Simulation summary

[r2SCAN meta-GGA] Ag2Cu2Rb2S8TiW (space group Pma2) (remark: the magnetic order is undecided): net spin moment = 0.02 μB per atom
[r2SCAN meta-GGA] famatinite-type AsCu3Se4(102) surface: work function Φ = 5.37 eV
[r²SCAN+rVV10] CsNaSiAs2 (space group C2/m): crystal density = 3.81 g/cc, energy relative to competing phases = 40 meV/atom
[optB86b-vdW] B4S3Se3 (space group P-62c): crystal density = 2.73 g/cc, energy relative to competing phases = 110 meV/atom
[r2SCAN meta-GGA] CdS6Ta3(0001) surface (space group P6_322), slab: large: DFT-r2SCAN adsorption energy of atomic hydrogen = -0.56 eV
[r2SCAN meta-GGA] AlFeW9 (space group R3m): net spin moment = 0.00 μB per atom
[r2SCAN meta-GGA] Ga3Ni4Te (space group R3m): crystal density = 8.26 g/cc, atomisation energy per atom = 3.89 eV atom⁻¹, electronic DOS g(E_F) = 0.547 per eV per atom
[r2SCAN meta-GGA] O5SbV (space group Pnna): rigidity modulus = 39 GPa, tensile modulus = 97 GPa
[HSE06 hybrid DFT] zinc oxide (ZnO) (space group Immm): theoretical direct gap E_g^dir = 2.40 eV, crystal density = 4.86 g/cc, energy relative to competing phases = 84 meV/atom; vs measured: ZnO (P63mc): band gap = 3.2 eV (300 K), density = 5.61 g/cm³ (theoretical density)
[r²SCAN+U] Sr8MgV3O16 (space group C2/m): V/N = 13.3 Å3/atom
[r2SCAN meta-GGA] Br2I4Sn3 (space group Fdd2): V/N = 43.2 Å3/atom
[r2SCAN meta-GGA] CuSbSc(11-23) surface (space group R3m): surface energy = 1.22 J/m2
[r²SCAN+rVV10] Cs2As6Te (space group P-1): crystal density = 4.24 g/cc, energy relative to competing phases = 74 meV/atom, atomisation energy per atom = 2.87 eV atom⁻¹
[r²SCAN+rVV10] Al2CdGa2Sb6Si(106) surface (space group I-42d): surface energy = 0.70 J/m2
[r2SCAN meta-GGA] Al2As5CuSiSn (space group P1): heat of formation = -0.30 eV atom⁻¹
[r²SCAN+rVV10] Li2CaSiO4 (space group I-42m): K_0 = 107 GPa
[r2SCAN meta-GGA] Ca4Ga6O13(211) surface (space group I-43m): surface energy = 1.17 J/m2
[r2SCAN meta-GGA] AlGaK2Se4(110) surface (space group I-42m): ionization potential = 3.55 eV
[DFT (PBEsol)] BaPdCd (space group P4/nmm): rigidity modulus = 15 GPa, tensile modulus = 39 GPa
[an optimally tuned hybrid (PBE-based)] pyrochlore terbium pyrogermanate (remark: 4f levels left out): theoretical energy difference ΔE_g between the smallest direct and fundamental band gaps using the optimally tuned (OT) hybrid = 0.14 eV, tuned short-range Hartree–Fock exchange fraction = 26.4 %, second central moment of the Wannier function used in the tuning procedure = 1.06 Å²
[r2SCAN meta-GGA] LaPd3Si2 (space group P6/mmm): theoretical band gap = 0.00 eV
[r²SCAN+U] AlCa8Ni15O40 (space group Pm): heat of formation = -1.44 eV atom⁻¹
[r2SCAN meta-GGA] La3LiO12Sb2SrZn (space group P1): heat of formation = -2.71 eV atom⁻¹
[r2SCAN meta-GGA] titanium aluminide (TiAl) (space group C2/m): V/N = 16.1 Å3/atom
[r²SCAN+rVV10] aluminum arsenide (AlAs) (space group Pbam): net spin moment = 0.00 μB per atom
[r²SCAN+rVV10] GaIn4Mg10Na5Te20(122) surface (space group I-4): surface energy = 0.41 J/m2
[r²SCAN+rVV10] BiNaSe2 (space group C2/c): heat of formation = -0.83 eV atom⁻¹
[RPBE] Cu5Ge2Ni(112) surface (space group P4/mmm) (remark: on (112), next to Ni): RPBE activation energy for H2 dissociation from the gas phase = 0.25 eV, DFT-RPBE transition state energy for dissociative chemisorption of H2 = 0.25 eV
[r2SCAN meta-GGA] GaNb2O5 (space group P-1): crystal density = 4.16 g/cc, atomisation energy per atom = 6.13 eV atom⁻¹, electronic DOS g(E_F) = 0.163 per eV per atom
[r2SCAN meta-GGA] B6BeC (space group C2/m): crystal density = 2.53 g/cc, energy relative to competing phases = -39 meV/atom, atomisation energy per atom = 6.26 eV atom⁻¹
[HSE06 hybrid DFT] magnesium dimolybdate (MgMo2O7) (space group P2_1/c): net spin moment = 0.00 μB per atom
[r²SCAN+rVV10] Ga2SbO5 (space group Cmcm): crystal density = 5.78 g/cc, energy relative to competing phases = 208 meV/atom, atomisation energy per atom = 4.62 eV atom⁻¹, electronic DOS g(E_F) = 0.07 per eV per atom